Formula  Symmetry  Case  Functional  Work function [eV]
La5Cu4Zn  P4/mmm  (110) surface, 10.2 Å film  r²SCAN+D4  2.80
Al3NiPtRu  P4mm  (110) facet, 8.6 Å thick film  r²SCAN+rVV10  4.93